DFT results

intermetallic BaPt₃ (space group R3̄m, No. 166)
functional: PET-OMat-S (machine-learned potential)
lowest optical phonon at the zone centre (negative if imaginary): 19.63 cm⁻¹

titanium niobium germanide (Ti₂NbGe₆) (space group C222, No. 21)
functional: PET-OMAD-S (machine-learned potential)
lowest optical phonon at the zone centre (negative if imaginary): 93.74 cm⁻¹

MgY2CoO6 (space group R-3)
functional: SevenNet-0 (machine-learned potential)
lowest optical phonon at the zone centre (negative if imaginary): 80.35 cm⁻¹

ScPd2In7 (space group I4/mmm)
functional: SevenNet-0 (machine-learned potential)
lowest optical phonon at the zone centre (negative if imaginary): 30.69 cm⁻¹

HMnCl₃ (space group P1̄, No. 2)
functional: rVV10
remark: not the ground state
lowest optical phonon at the zone centre (negative if imaginary): 52.08 cm⁻¹

GaAl₂B₂N₅ (space group Imm2, No. 44)
functional: MACE-MPA-0 (machine-learned potential)
lowest optical phonon at the zone centre (negative if imaginary): 155.6 cm⁻¹

ScTiSi (space group P4/nmm)
functional: optPBE-vdW
lowest optical phonon at the zone centre (negative if imaginary): 157.7 cm⁻¹

RaPbTeO₆ (space group P312, No. 149)
functional: PBEsol
lowest optical phonon at the zone centre (negative if imaginary): 73.59 cm⁻¹

yttrium gallium oxide (Y₄Ga₂O) (space group I4/mmm, No. 139)
functional: PBEsol
lowest optical phonon at the zone centre (negative if imaginary): 83.73 cm⁻¹

intermetallic Sc₃NiCu₂ (space group Cmmm, No. 65)
functional: MACE-MPA-0 (machine-learned potential)
lowest optical phonon at the zone centre (negative if imaginary): 51.75 cm⁻¹

intermetallic LaAg₂Zn₂ (space group I4/mmm, No. 139)
functional: PBEsol
lowest optical phonon at the zone centre (negative if imaginary): 79.64 cm⁻¹

Ti₂CrCN₂ (space group Immm, No. 71)
functional: PBEsol
lowest optical phonon at the zone centre (negative if imaginary): 176.9 cm⁻¹